Simulation summary

DFT-r2SCAN run on Ta (space group Im3̄m, no. 229), H trapped at a vacancy, nearest neighbors of H: 5 Ta finished: binding energy E_b between the vacancy and the H interstitial (zero-point vibrations omitted, positive if binding is favourable) = 0.29 eV, binding energy E_b between the vacancy and the H interstitial (zero-point vibrations included, positive if binding is favourable) = 0.38 eV
optB86b-vdW run on 1L-WSSe on 1L-MoSe₂ (AbA/CaC, Se-W-S bottom to top), bottom-up stacking notation, uppercase anions, strained into a commensurate 1×1 cell (remark: not checked against measurements) finished: calculated band-gap energy = 1.21 eV
DFT-r2SCAN run on HfO₂ (polar orthorhombic, No. 29) doped with V on 6.25% of cation sites and N on 3.12% of anion sites, σ = 0, single SQS configuration, Hf₃₀V₂O₆₂N₂ finished: average clamped static dielectric constant = 23.7, long-axis (a) static dielectric constant, strain-clamped = 20.6, clamped static relative permittivity along b = 25.3, low-frequency dielectric constant along [001], the polar axis, at constant strain = 25.3
r2SCAN-D4//ωB97X-D3(BJ) run on gaseous RhH2Cl⁺, doublet, rearranged, cation of: chlorodihydridorhodium (remark: a ground state's spin is unsure) finished: E_el(quartet) − E_el(doublet) = 0.09 eV
DFT-PBEsol run on SiO₂(101) (α-cristobalite, 4.9 single silanols/nm²), band of the antisymmetric Si-O stretch of O bonded to two Si (one mode per cell) at the reacting site after the step O-SiH2I* + H2O → O-SiH2(OH)* + HI (earlier: SiH2I2 binds at O-H and loses I as HI), 1.6 nm² surface cell (remark: not checked against measurements; the product may have lower forms) finished: absolute IR intensity A per cell (E-field perpendicular to the surface) = 270 km/mol
r2SCAN+rVV10 run on T-phase (P42/nmc) HfO₂ (112) film with 8 layers of metal ions and vacuum on both sides, indexed with a = 3.6 Å, b = 3.6 Å, c = 5.2 Å, 1 × (O → 2 Cl) per 36 Å² surface cell on each side (remark: not checked against measurements; it may have no barrier to the lower form; only metastable; the k-mesh can miss a band edge) finished: ionisation energy I (mean of top and bottom faces) = 8.43 eV, electron affinity χ (two-surface average) = 4.33 eV, calculated band-gap energy (counting any surface states) = 4.10 eV
B2GP-PLYP-D3(BJ)//ωB97X-D3(BJ) run on gas-phase dissociative ionization e⁻ + SnEtCl2 → SnCl2 + C2H5⁺ + 2 e⁻ (remark: not checked against measurements) finished: thermodynamic threshold (T = 0 K) = 8.89 eV
DFT-r2SCAN run on wurtzite Al0.67Sc0.33N with As on 4.17% of the anion sites, stress-free, one quasi-random Al32Sc16N46As2 cell finished: piezoelectrically stiffened longitudinal sound velocity along the c axis = 8.93 km/s
r2SCAN+rVV10 run on W(110) + (2×1)-O(3-fold hollow) at θ = 1/2, reaction SiMe3(NMe2) → SiMe3* + NMe2* (SiMe3(NMe2) = (dimethylamino)trimethylsilane), surface cell area 1.13 nm² (remark: this method missed its lab check on barriers) finished: activation energy E_a referenced to the adsorbed state = 0.66 eV, energy of the transition state with respect to the separated reactants = -0.20 eV
DFT-r2SCAN run on amorphous InGaZnO_x (In/Ga/Zn molar ratio 1/3/2), Zn atom (neighbours O at 2.01, 2.02, 2.07, 2.13 and 2.25 Å; nearest metal Zn at 2.68 Å), no defects, quench #4 (remark: not checked against measurements; a learned potential made the glass) finished: initial-state Zn 1s core-level binding energy shift relative to the Zn average in the defect-free film = -0.14 eV
PBE0-D3(BJ) run on the gas-phase reaction Rh(EtCp)(C2H4)2 + NH3 → Rh(NH2)(C2H4)2 + EtCpH finished: imaginary frequency of the transition state (absolute value) = 409 1/cm, breaking N-H bond length in the transition state = 1.688 angstrom, breaking Rh-C bond length in the transition state = 3.391 angstrom, d_TS(C-H), forming bond = 1.182 angstrom, d_TS(Rh-N), forming bond = 2.027 angstrom
PBEsol on HSE06 geometries run on diamond cubic Si (space group Fd-3m), Ge on Si's site next to Zn on Si's site, charge -1, spin 1/2, about Cs symmetry, nucleus: Si with 4 Si at 2.36 Å, 3.81 Å from the atom with the most spin, mean of 2 alike (remark: sensitive to the k-mesh; the isotropic part lacks core polarization) finished: ²⁹Si isotropic hyperfine coupling constant = -13.7 MHz, ²⁹Si dipolar hyperfine coupling T (A∥ = a_iso + 2T) = -4.14 MHz